- Cu6OF11 [#1]: DFT (r2SCAN) spin polarisation of current -99 %
- Ce2AgBr8 (cerium silver bromide) [#12]: r2SCAN+rVV10 spin polarisation of current 100 %
- Au2VBr6 (gold vanadium bromide) [#15]: r2SCAN+U+rVV10 spin polarisation of current 44 %
- ordered Cs0.5Rb0.5PdO2 [#38]: DFT (r2SCAN) spin polarisation of current -100 %